tetragonal TaZn2Ga4 (No. 139) was studied in r2SCAN meta-GGA, where its average volume per atom equals 16.7 Å3/atom.
Within r2SCAN meta-GGA, V3Au2 (I4/mmm) is found to have a worst-axis resistivity scaling figure of merit ρ0 × λ of 24.3 ×10⁻¹⁶ Ω m².
Within r2SCAN+rVV10, orthorhombic Sr5Al2As6 (No. 55) is found to have a mh* along c of 0.23 m_0, a m*h,b of 1.5 m_0 and a hole effective mass along the a axis of 39 m_0.
orthorhombic YSc2Pt (No. 63) was studied in r2SCAN meta-GGA, where its real part of the dielectric constant at a wavelength of 633 nm equals -0.37 and its imaginary relative permittivity (2nk) at 633 nm equals 15.
trigonal RhPtSn2 (No. 164) was studied in r2SCAN meta-GGA, where its Rh 4d partial density of states at the Fermi level per eV per Rh atom equals 0.41, its Pt 5d partial density of states at the Fermi level per eV per Pt atom equals 0.19, its Sn 5s partial density of states at the Fermi level per eV per Sn atom equals 0.056 and its Sn 5p partial density of states at the Fermi level per eV per Sn atom equals 0.35.
rhombohedral La2H4S (No. 166) was studied in r2SCAN meta-GGA, where its S 3p-band center vs. VBM (occupied states) equals -2.19 eV.
monoclinic AgW(PO4)2 (No. 12) was studied in r2SCAN+U, where its P–O nearest-neighbor distance equals 1.48 Å, its W–O nearest-neighbor distance equals 1.95 Å and its Ag–O nearest-neighbor distance equals 2.15 Å.
cubic Ba2ZrTaO6 (No. 225) was studied in r2SCAN meta-GGA, where its formation energy equals -3.37 eV/atom.
The 119Sn Mössbauer spectrum of La5Au2Sn (I4/mcm) was studied in r2SCAN meta-GGA, where its Sn Mössbauer isomer shift with respect to CaSnO3 or SnO2 equals 1.80 mm/s, its Sn Mössbauer ΔEQ equals 0.46 mm/s, its EFG tensor eigenvalue Vzz for Sn equals -5.49 ×10²¹ V/m² and its electric field gradient asymmetry η at the tin nucleus equals 0.00.
Nb2WCr (P4/mmm) was studied in r2SCAN meta-GGA, where its worst-axis resistivity scaling figure of merit ρ0 × λ equals 8.05 ×10⁻¹⁶ Ω m².
Within r2SCAN+rVV10, tetragonal EuHI (No. 129) is found to have a calculated lowest direct bandgap of 0.87 eV and a calculated Eg (with SOC) of 0.63 eV.
tetragonal Mn2Pt9Cu (No. 123) was studied in r2SCAN meta-GGA, where its occupation n_3d per Mn atom equals 5.5, its band center ε_3d − EF of occupied Mn states equals -2.93 eV, its occupation n_5d per Pt atom equals 9.0, its band center ε_5d − EF of occupied Pt states equals -3.48 eV, its occupation n_3d per Cu atom equals 9.7 and its band center ε_3d − EF of occupied Cu states equals -2.29 eV.
Within r2SCAN+rVV10, tetragonal Ba2CaS2I2 (No. 139) is found to have a formation energy of -2.26 eV/atom.
Within r2SCAN meta-GGA, tetragonal Ba2HfNbN4 (No. 99) is found to have a formation energy of -1.35 eV/atom.
monoclinic NH4La(C2O4)2 (No. 14) was studied in r2SCAN+rVV10, where its EFG tensor eigenvalue Vzz for N equals 0.78 ×10²¹ V/m², its electric field gradient asymmetry η at the nitrogen nucleus equals 0.49, its magnitude of e²qQ/h at the N site equals 0.388 MHz, its max. NQR freq. (N) equals 0.338 MHz, its EFG tensor eigenvalue Vzz for La equals 9.73 ×10²¹ V/m² and its electric field gradient asymmetry η at the lanthanum nucleus equals 0.33.
orthorhombic SrZnAl2 (No. 63) was studied in r2SCAN meta-GGA, where its occupation n_3d per Zn atom equals 9.9, its band center ε_3d − EF of occupied Zn states equals -8.05 eV, its occupation n_3p per Al atom equals 2.8 and its band center ε_3p − EF of occupied Al states equals -2.87 eV.